Formula, Symmetry, Functional, Remark, Result
RaSiO3, C2/c, r2SCAN meta-GGA, -, ε_elec from r2SCAN 2.69
AlWO4, Cmmm, r2SCAN+U, -, total magnetic moment per atom 0.0 μB/atom
Li₃Sc₄Ni₄Zn₃Sb₇, #146, HSE06 hybrid DFT, -, calculated band-gap energy 0.1 eV
Si₅C₂N₄(11-21), #157, r2SCAN meta-GGA, may be polar, surface energy per unit area 3.1 J/m2
Pd₂Pt, #164, optB86b-vdW, -, crystallographic density Dx 15.02 g/cm^3; ΔE vs. competing phases 11 meV/atom; Fermi-level density of states 2.17 per eV per atom
MgGa₂SiP₄, #121, HSE06 hybrid DFT, -, calculated band-gap energy 2.2 eV
LiAl₂VN₄, #65, r2SCAN meta-GGA, -, formation energy from the elements -1.1 eV atom⁻¹
dysprosium borate, #15, HSE06 hybrid DFT, 4f levels left out, calculated band-gap energy 7.2 eV